First-principles data

| Crystal | Symmetry | Functional | Density of states within about 0.2 eV of the Fermi level [states/eV per atom] | Shear modulus (Hill average) [GPa] | Young's modulus (Hill average) [GPa] | Elastic constant C11 [GPa] | Elastic constant C12 [GPa] | Elastic constant C13 [GPa] |
|---|---|---|---|---|---|---|---|---|
| MgLaAg2Zn2 | P-3m1, #164 | GGA-PBEsol | 0.670 | 11.15 | 31.78 | 127.8 | 63.23 | 47.03 |